Computed values

An O atom (bonded to 1 In and 3 Ga; 3.07 Å from the defect) at interstitial H (charge +1; as a hydroxyl; nearest metals Ga at 2.4 Å, Ga at 2.4 Å, Ga at 2.7 Å, Ga at 2.8 Å and Ga at 3.0 Å) in amorphous In-Ga-O with In:Ga = 1:2 was studied in r²SCAN (remark: not checked against measurements; a learned potential made the glass; includes a lasting rearrangement of the glass; without the cell's charged background, about 0.2 eV higher per unit of positive charge; with the core hole its sign may differ), where its O 1s binding energy shift in the initial-state approximation, relative to the O mean in the pristine film equals -0.18 eV and its initial-state chemical shift of the O 1s XPS binding energy from the same atom's defect-free value equals -0.04 eV.